Simulation summary

compound & system & functional & remark & average bond length in cation layer 7 from the positive polar surface [Å] & average bond length in cation layer 8 from the positive polar surface [Å] \\
\hline
a free-standing (101) film of 8 cation layers cut from polar orthorhombic (Pca21) ZrO2 & polar axis c, with 1 × (O added as a peroxide) on each face per 37 Å² cell & r²SCAN+rVV10 & not checked against measurements; it may have no barrier to the lower form; only metastable & 2.111 & 2.109 \\